Crystal, Symmetry, Method, Volume [Å³ per atom]
LaIr2Zn2, I4/mmm, SOGGA, 17.9